DFT results

Q: What does RPBE//rev-vdW-DF2 give for the reaction cyclo[CH2CH2CH2CH2CH2]* → cyclo[CH2CH2CH2CH2CH]* + H* on Al-terminated γ-TiAl(110) (remark: the reactant is unbound in this method, so this means little)?
A: The activation energy from the adsorbed reactant is 1.74 eV.

Task: estimate the rev-vdW-DF2//r²SCAN+rVV10 result for the reaction MoCl5 → MoCl4* + Cl* at a full inhibitor layer of 1,2,4-triazole (bound by triazole → C2H2N3* + ½ H2; 5.6 per nm²) on bare TiN(100) (1.78 nm² cell) (remark: not checked against measurements; its electronic state is in doubt).
Answer: apparent barrier (transition state vs. separated reactants) 0.67 eV, activation energy from the adsorbed state 1.90 eV, transition-state energy difference between the inhibited and uninhibited surfaces (inhibited − uninhibited, each at its best site) 5.50 eV and ΔE, separated reactants → adsorbed products -0.91 eV

Q: What does rev-vdW-DF2 give for the band of the umbrella of GeH3 bonded to Ge (mixed with the umbrella of GeH3 bonded to Si; one mode per cell) at the reacting site after the step Ge2H6(g) → GeH3* + GeH3* (at neighbouring atoms of two dimers in one row (bare Si and bare Ge)) on Si(001)-2×1 with all other surface sites capped by H (simulation cell of 2.4 nm²) (remark: the product may have lower forms)?
A: The harmonic normal-mode frequency is 736 cm^-1.

Task: estimate the r²SCAN+rVV10 result for the reaction AsH2* + H* → AsH* + H2(g) (elimination from an adsorbed fragment; the group's H leaves with the other site's H) at the two atoms of one dimer (Ge-AsH2 and Ge-H) on otherwise H-covered Si(001)-2×1 (2.36 nm² cell) (remark: not checked against measurements; a spin crossing wasn't calculated).
Answer: forward reaction barrier, Ea,fwd 1.80 eV and energetic span of the reaction path, desorption included (largest rise from any state to a later one) 1.80 eV

Q: What does ωB97X-D3(BJ) give for gaseous GeH2(thf)⁺ (doublet, cation of: dihydrido(tetrahydrofuran)germanium)?
A: The Ge–H distance (center to ligand) is 1.538 angstrom, the R_Ge–O is 1.906 angstrom, the H-Ge-H bond angle is 118 deg, the smallest hydrogen–germanium–oxygen angle is 99 deg and the ∠(H–Ge–O)_max is 100 deg.

Task: estimate the harmonic transition-state theory on rev-vdW-DF2 result for the reaction Sc(MeCp)2* → Sc(MeCp)* + (MeCp)* on Al/Sc-terminated Al3Sc(111) (remark: this method missed its lab check on barriers; DFT didn't follow the whole path).
Answer: decadic logarithm of the forward rate coefficient in s⁻¹ at 200 °C 7.4, decadic logarithm of the forward rate coefficient in s⁻¹ at 300 °C 8.4, decadic logarithm of the forward rate coefficient in s⁻¹ at 400 °C 9.1 and log10 kb (s⁻¹ per site, unit coverages) at 300 °C 7.1

Q: What does ωB97M-V//ωB97X-D3(BJ) give for the gas-phase ion-pair formation e⁻ + MoCpH2 → MoCpH⁺ + H⁻ + e⁻ (remark: not checked against measurements)?
A: The thermodynamic threshold (T = 0 K) is 8.37 eV.

Q: What does ωB97M-V//ωB97X-D3(BJ) give for the gas-phase dissociation InH(NEt2) → InH + NEt2 (remark: not checked against measurements)?
A: The 0 K bond dissociation energy is 1.03 eV.

Task: estimate the LDA result for polar orthorhombic (Pca21) ZrO2 with Si on 3.12% of the cation sites and uncompensated vacancies on 3.12% of the O sites (stress-free, one quasi-random Zr31SiO62 cell, uniform polarization reversal with the polar and spacer layers swapping roles) (remark: the same calculation in r2SCAN+rVV10 missed its lab check; real films switch at far lower fields).
Answer: intrinsic Ec from the steepest slope of the path (forward) 10.0 MV/cm and intrinsic Ec from the steepest slope of the path (backward) 7.1 MV/cm

Q: What does r2SCAN give for interstitial O in amorphous In-Ga-Zn oxide (In:Ga:Zn = 2:1:2) (remark: a learned potential made the glass; not checked against measurements, and a related check on crystals missed)?
A: The standard deviation among sites of the thermodynamic charge transition level (0/-2) is 0.20 eV and the σ[ε(0/-2) − EV] over sites is 0.22 eV.

Q: What does HISS give for oxygen-vacancy–hydrogen complex near the interface of an amorphous Al2O3 film on amorphous InGaZnO4 (1.2 Å deep in a-Al2O3, measured from interface 1) (remark: one site in one model; includes a wider rearrangement of the stack; the passivant doesn't stay bonded at the defect; not checked against measurements)?
A: The binding energy Eb referenced to an isolated H atom, positive for a bound state, with the defect charge unchanged at +1 is 3.80 eV.

Task: estimate the rev-vdW-DF2 result for CH3OH* dissociation into CH3* and OH* on Ni(111) (remark: this method missed its lab check).
Answer: activation energy from the adsorbed reactant 1.63 eV and transition-state energy relative to the gas-phase reactant 1.06 eV

Task: estimate the r2SCAN result for an O_i center in corundum (Al2O3) (defect charge of -2).
Answer: avg. Bader charge (2 Al sites, 3.0 Å from defect center) 2.51 e, avg. Bader charge (2 O sites, 3.1 Å from defect center) -1.67 e, Bader charge of one Al atom 4.8 Å from the defect center 2.50 e and avg. Bader charge (2 O sites, 5.1 Å from defect center) -1.66 e

Task: estimate the ωB97M-V//PBE0-D3(BJ) result for the gas-phase reaction MgFCl → MgCl + F (remark: not checked against measurements).
Answer: bond dissociation enthalpy at 298 K 580.6 kJ mol⁻¹, Gibbs energy change on reaction at 298 K and 1 bar 543 kJ mol⁻¹, Gibbs energy change on reaction at 500 K and 1 bar 516 kJ mol⁻¹ and Gibbs energy change on reaction at 700 K and 1 bar 490 kJ mol⁻¹

Task: estimate the HSE06 result for m-Hf0.5Zr0.5O2 (space group P21/c) with substitutional Al at 3.12% and Y at 3.12% of cation sites plus charge-compensating vacancies at 1.56% of O sites (stress-free, Hf15Zr15AlYO63 SQS supercell, one configuration) (remark: not checked against measurements).
Answer: shortest edge length of the pseudo-cubic unit cell 5.148 angstrom, intermediate axis length of the pseudocubic unit cell 5.183 angstrom and maximum pseudocubic lattice parameter 5.298 angstrom

Q: What does transition-state theory on RPBE with r²SCAN+rVV10's prefactor give for a single Cu adatom on two layers of pseudomorphic Cu on Ru(0001) (remark: not checked against measurements; the added element's arrangement is assumed; the prefactor is assumed, and may be tenfold off)?
A: The per-path rate constant for adatom exchange with a surface atom at 25 °C is 0.050 s⁻¹, the per-path rate constant for adatom exchange with a surface atom at 100 °C is 28 s⁻¹, the per-path rate constant for adatom exchange with a surface atom at 250 °C is 37000 s⁻¹ and the per-path rate constant for adatom exchange with a surface atom at 400 °C is 2e+06 s⁻¹.

Q: What does a collision-limit estimate on ωB97M-V//PBE0-D3(BJ) give for the gas-phase reaction SbH2(NMe2) → SbH2 + NMe2 (remark: not checked against measurements)?
A: The log₁₀ of the upper-bound high-pressure-limit rate coefficient in s⁻¹ at 200 °C is -3.5, the log₁₀ of the upper-bound high-pressure-limit rate coefficient in s⁻¹ at 300 °C is 0.3 and the log₁₀ of the upper-bound high-pressure-limit rate coefficient in s⁻¹ at 400 °C is 2.9.

Task: estimate the LAK result for interstitial N in a stack of amorphous SiO2 between TiN(001) electrodes with 1.7 more O per nm² (2.0 Å from the electrode's outer plane at interface 1, 8.6×10¹³ per cm²) (remark: one site in one model; another form of the defect shifts it differently; only its sign was checked against measurements).
Answer: electron injection barrier shift (positive = EWF increase) 0.25 eV

Q: What does harmonic transition-state theory on RPBE//rev-vdW-DF2 give for the reaction MoH2Cp2* → MoH2(cyclo[CCHCHCHCH])(Cp)* + H* on Mo(110) precovered with 11.4 O per nm² (A = 1.75 nm²) (remark: the layer has a lower arrangement that the search missed; the barrier may be far too high, as the path may not begin at the reactant's lowest pose; the layer rearranges into a higher form than its reference, and a lower one may exist; may be too fast, as any rise to the separated fragments isn't counted)?
A: The log10 of the probability of reaction per impinging gas molecule at 300 °C, provided the layer does not block it is -18.7.

Q: What does PBE0-D3(BJ) give for gaseous MoBr2?
A: The dipole moment μ is 2.49 D, the HOMO level is -6.63 eV, the theoretical ε_LUMO − ε_HOMO is 2.98 eV, the zero-point vibrational energy is 3.7 kJ mol⁻¹, the entropy at 298 K and standard pressure is 335 J/(mol K) and the calculated harmonic wavenumber of the strongest IR absorption band is 314 cm^-1.

Task: estimate the rev-vdW-DF2//r²SCAN+rVV10 result for clean amorphous InGaZnO4 with adsorbed CO (molecular adsorption, coverage 0.86 nm⁻²) (remark: not checked against measurements; one small patch, and a learned potential made the glass; a bond of the surface opens).
Answer: adsorption energy, defined as E(adsorbate/surface) − E(surface) − E(free adsorbate) -1.07 eV

Q: What does LDA on r²SCAN+rVV10 geometries give for an unsupported (001) nanosheet comprising 6 cationic layers of t-ZrO2 (P42/nmc) (bare surfaces, 2 × 1 lateral supercell, indices for lattice parameters 3.6, 3.6 and 5.2 Å) (remark: not checked against measurements)?
A: The γ_surf (mean of both faces) is 1.67 J m⁻², the energy measured from that of the bulk P21/c monoclinic structure is 502.8 meV per cation, the bulk energy difference ΔE, parent phase minus monoclinic (P21/c) phase is 54.7 meV per cation and the magnitude of the vacuum-level step across the film is 0.00 eV.

Task: estimate the r²SCAN+rVV10 result for the reaction B-N + HF → B-F + H-N of one molecule with one B-N bond in a-SiBCN (8 at.% H, Si28B24N54C8H10 supercell) (at one 1.46 Å bond picked as typical, with the attacked B bonded to 3 N, and the leaving N to 1 B and 2 Si at angles of 81° and 83° to the bond, in the product) (remark: the glass is a bond-switching model; other bonds change too).
Answer: distance of the departing nitrogen atom from the attacked boron atom 2.86 angstrom, distance of the molecule's fluorine atom from the attacked boron atom 1.36 angstrom, internuclear distance r from the transferred H to the F of the attacking molecule 4.22 angstrom and distance d(N–H) between the leaving and transferred atoms 1.01 angstrom

Task: estimate the r2SCAN result for GaAs in F-43m, No. 216 (under [210] uniaxial tensile stress).
Answer: tensile Cauchy stress σ at a strain of 15% 12.4 GPa, tensile Cauchy stress σ at a strain of 17.5% 13.4 GPa, tensile Cauchy stress σ at a strain of 20% 14.1 GPa, tensile Cauchy stress σ at a strain of 22.5% 14.5 GPa, tensile Cauchy stress σ at a strain of 25% 14.6 GPa and tensile Cauchy stress σ at a strain of 27.5% 14.6 GPa

Task: estimate the DD-RSH-CAM result for interstitial H in Si2CN4 in Aea2 (remark: a lower state may be missing; this method missed its lab check).
Answer: ε(+/-) − Ev 3.81 eV and Ec − ε(+/-) 3.66 eV

Task: estimate the r2SCAN result for polar orthorhombic (Pca21) ZrO2 with Gd on 12.5% of the cation sites and F on 6.25% of the anion sites (stress-free, one quasi-random Zr28Gd4O60F4 cell, single domain, axis 1 the long one and 3 along the polarization as counted from fluorite) (remark: not checked against measurements).
Answer: piezoelectric coefficient d33 -1.8 pm/V, piezoelectric coefficient d31 -3.4 pm/V, piezoelectric coefficient d32 -2.2 pm/V, piezoelectric coefficient d15 -3.2 pm/V, piezoelectric coefficient d24 8.6 pm/V and film piezoelectric modulus d33,f under substrate clamping, along c -3.55 pm/V

Task: estimate the PBEsol on HSE06 geometries result for the (P_Si + V_Si) complex in 4H-SiC (4H polytype, q = -1, S = 1, h and k sites of the Si sublattice, near-Cs symmetry).
Answer: N↑ − N↓ summed over all C atoms 1.83 electrons, N↑ − N↓ summed over all P atoms 0.00 electrons and N↑ − N↓ summed over all Si atoms 0.17 electrons

Q: What does LAK + Boltzmann transport with a constant mean free path give for YAl in Pm-3m, No. 221 (at the r2SCAN equilibrium geometry) (remark: not checked against measurements)?
A: The transverse orbital magnetoresistance Δρ/ρ at Bλ = 100 T nm (averaged over three axes) is 0.54 %, the transverse orbital magnetoresistance Δρ/ρ at Bλ = 1000 T nm (averaged over three axes) is 37 %, the orbital magnetoresistance with field parallel to current (average of three axes, B times mean free path = 100 T nm) is 0.036 % and the orbital magnetoresistance with field parallel to current (average of three axes, B times mean free path = 1000 T nm) is 0.39 %.

Task: estimate the r²SCAN-D4//ωB97X-D3(BJ) result for the gas-phase dissociation Si(OH)2(OEt) → Si(OH)(OEt) + OH (remark: not checked against measurements).
Answer: 0 K bond dissociation energy 3.58 eV

Task: estimate the LC-ωPBE-D3(BJ)/SMD//B3LYP-D4 with no outer waters and a literature proton hydration energy result for the aqueous equilibrium [Co(NH2OH)(H2O)5]²⁺ ⇌ [Co(NH2OH)(OH)(H2O)4]⁺ + H⁺ (ligand, in any protonation state: hydroxylamine) (remark: the same calculation in ωB97M-V/SMD missed its lab check; the method's mean absolute error on like measurements is 4.1 log units).
Answer: pKa value at 25 °C 6.7

Q: What does transition-state theory on r²SCAN+rVV10 give for the reaction O-H* + Ru(tmm)(CO)3 → O-Ru(CO)3(tmm·H)* (Ru(tmm)(CO)3 = tricarbonyl(trimethylenemethane)ruthenium) at a full inhibitor layer of bis(dimethylamino)dimethylsilane (bound by SiMe2(NMe2)2 + H* → SiC4H12N* + C2H7N; 3.1 per nm²) on amorphous Ta2O5 with 4.7 OH/nm² (in-plane cell area 1.27 nm², pressure of the gas 10 Pa) (remark: not checked against measurements; an upper limit; from a constrained structure, not a true saddle; one patch of a glass that a learned potential made; the slab has a lower form; the true top may be higher; with estimated vibrations)?
A: The log10(A / s⁻¹) for the reaction from the adsorbed state at 250 °C is 12.9 and the log10 k_fwd (k_fwd in s⁻¹, adsorbed reactant) at 250 °C is -10.9.

Task: estimate the r²SCAN+rVV10 result for polar o-HfO2 with 6.25% of the cations replaced by Si (ε = -1% (biaxial), (001) film, Hf30Si2O64 SQS supercell, uniform P reversal along the tetragonal-mediated path) (remark: this method missed its lab check; the tetragonal structure is distorted; real films switch at far lower fields).
Answer: intrinsic Ec from the steepest slope of the path (forward) 13.1 MV/cm and intrinsic Ec from the steepest slope of the path (backward) 18.8 MV/cm